{"formula": "gas-phase unimolecular decomposition of the W(O)H cation to WO + H⁺", "xc": "ωB97M-V//ωB97X-D3(BJ)", "remark": "not checked against measurements; a ground state's spin is unsure", "0 K dissociation energy [eV]": 8.18}
{"formula": "reaction Al(Me-amd)* → Al* + Me-amd* on Al-terminated θ-CuAl2(001) precovered with 10.9 Al per nm²", "case": "1.46 nm² cell, Me-amd: N,N'-dimethylacetamidinate", "xc": "r2SCAN+rVV10//rev-vdW-DF2", "remark": "the same calculation in rev-vdW-DF2 missed its lab check on clean surfaces' barriers; an adsorbed state may be short-lived; the saddle has no imaginary mode on a rigid slab; the surface itself rearranges", "Ea of the reverse step, with the products adsorbed apart as the reference [eV]": 0.66}
{"formula": "cubic Mo", "sg": "Im-3m", "case": "freestanding 0.22 nm thick membrane with (110) surface orientation, made, 1 monolayer", "xc": "RPBE on rescaled r2SCAN geometries", "remark": "the relaxation wasn't fully converged; functionals differ widely on its moments", "max. site magnetic moment [μB]": 0.00}
{"formula": "gas-phase dissociative electron attachment e⁻ + NiCl2(OMe2) → NiCl(OMe2)⁻ (as loosely held pieces) + Cl", "xc": "ωB97M-V//ωB97X-D3(BJ)", "remark": "not checked against measurements; a ground state's spin is unsure", "minimum energy thermochemically required for the reaction at 0 K [eV]": 3.07}
{"formula": "SiO2/Si(001) (model 2)", "case": "O atom (bonded to 2 Si at 1.61 to 1.65 Å with an angle of 138°; 2.4 Å from the defect's centre; 0.3 Å into the amorphous SiO2 from the interface) at an O vacancy with added H (charge 0; spin moment 1 μB; 1.1 Å into the Si from the interface) in a stack", "xc": "PBEsol ΔSCF on HSE06 geometries", "remark": "atoms' shifts narrowly missed their lab check; one small model of the interface; the mean of any spin-split line; the passivant doesn't stay bonded at the defect", "O 1s core-level shift with respect to the mean binding energy in the interior of a-SiO2 without the defect [eV]": -0.93}
{"formula": "SiH3OH* → SiH3* + OH* on Si-terminated tetragonal WSi2(112)", "xc": "optB88-vdW//rev-vdW-DF2", "remark": "the same calculation in rev-vdW-DF2 missed its lab check", "Ea from the adsorbed reactant [eV]": 0.43, "apparent activation energy relative to the gas-phase reactant [eV]": -0.18}
{"formula": "the reaction CH3C(C)CH* → CH3CC* + CH* on Ni(111)", "xc": "r2SCAN+rVV10//rev-vdW-DF2", "remark": "not checked against measurements", "reaction energy for separately adsorbed reactants and products [eV]": 0.02}
{"formula": "one Rh atom on free-standing monolayer h-BN with a single N vacancy", "case": "where it lands from above", "xc": "r2SCAN+rVV10", "remark": "this method missed its lab check", "out-of-plane position relative to the sheet centre plane [Å]": 1.45}
{"formula": "gas-phase reaction [InH2(NEt2)]2 → 2 InH2(NEt2)", "xc": "PBE0-D3(BJ)", "remark": "not checked against measurements", "dissociation enthalpy at 298 K [kJ/mol]": 196.7, "reaction entropy ΔSr (298 K, 1 bar) [J/(mol K)]": 229}
{"formula": "Ni_5 on Ru(0001)-(2×2)-O (0.25 ML, hcp sites)", "case": "energetically best arrangement flat on the substrate", "xc": "r2SCAN+rVV10", "remark": "the slab's magnetism may be an artefact", "d_min(Ni-Ni) in the cluster [Å]": 2.37, "distance to the nearest surface O atom [Å]": 1.96, "sum of the Bader charges of the cluster atoms [e]": 0.88, "sum of the Hirshfeld spin moments of the cluster atoms [μB]": 3.7, "metal–support adhesion energy of the whole cluster, with the free cluster held in its adsorbed shape (positive if bound) [eV]": 10.77}
{"formula": "an isolated pair of neutral Te and Pt atoms", "case": "lowest electronic state found, head-on collision, by centre-of-mass energy", "xc": "scalar-relativistic r2SCAN", "remark": "not checked against measurements; lacks spin-orbit coupling, which matters here", "minimum interatomic separation R_min in a collision at 1 eV [Å]": 1.879, "minimum interatomic separation R_min in a collision at 3 eV [Å]": 1.824, "minimum interatomic separation R_min in a collision at 10 eV [Å]": 1.694, "minimum interatomic separation R_min in a collision at 30 eV [Å]": 1.512, "minimum interatomic separation R_min in a collision at 100 eV [Å]": 1.265}
{"formula": "gas-phase dissociation AlMe2(Me-amd)⁻ → AlMe(Me-amd)⁻ + CH3", "case": "Me-amd: N,N'-dimethylacetamidinato", "xc": "ωB97M-V//ωB97X-D3(BJ)", "remark": "not checked against measurements; the ion is at best metastable; a dipole-bound anion wouldn't show in this basis", "0 K dissociation energy [eV]": 2.63}
{"formula": "amorphous Ga-Zn-O with Ga:Zn = 1:2", "case": "O atom (bonded to 4 Zn; 3.04 Å from the defect) at interstitial H (charge -1; as H on metal; nearest metals Zn at 1.7 Å, Zn at 1.7 Å, Zn at 2.8 Å, Ga at 2.8 Å and Zn at 3.1 Å)", "xc": "LAK on r2SCAN geometries", "remark": "such values missed their lab check; a learned potential made the glass; usually not the lowest form at this charge; the sign means little, as η is near 1", "¹⁷O quadrupolar coupling constant C_Q [MHz]": -3.05}
{"formula": "clean TiN (100) facet", "case": "RuO4 adsorbed on a full inhibitor layer of pivalic acid (bound by tBuCOOH → C5H9O2* + ½ H2; 3.9 per nm²), less one molecule per cell,, cell footprint 1.78 nm²", "xc": "transition-state theory on optB88-vdW//r2SCAN+rVV10", "remark": "not checked against measurements; its electronic state is in doubt; with estimated vibrations", "kB T² d ln k_des/dT for molecular desorption at 250 °C [eV]": 3.95, "log10(k_des/s⁻¹) for molecular desorption at 150 °C": -29.3, "log10(k_des/s⁻¹) for molecular desorption at 250 °C": -20.3, "log10(k_des/s⁻¹) for molecular desorption at 350 °C": -14.2}
{"formula": "amorphous In-Zn oxide (In:Zn = 1:1)", "case": "Zn atom (bonded to 3 O and 1 H; to 5 O without the defect; 1.76 Å from the defect) at an O vacancy holding one H (charge +1; as H on metal; the missing O was bonded to 1 In and 3 Zn; nearest metals Zn at 1.9 Å, Zn at 2.0 Å, Zn at 2.1 Å, Zn at 2.7 Å and In at 3.0 Å)", "xc": "HSE06 on r2SCAN geometries", "remark": "such values missed their lab check; a learned potential made the glass; includes a lasting rearrangement of the glass", "⁶⁷Zn NQCC (C_Q) [MHz]": 16.7}
{"formula": "W", "sg": "Im-3m", "case": "jump of one solute Cr atom into a neighboring W vacancy, 2.74 Å jump with fractional vector 0.5, 0.5, 0.5", "xc": "RPBE", "remark": "not checked against measurements", "migration barrier [eV]": 1.34}